DFT results

InTeI, antimony on the tellurium site (Sb_Te) in a sheet, dopant: Sb, 12.5% by GGA-PBE → largest on-site spin moment 0.191 μB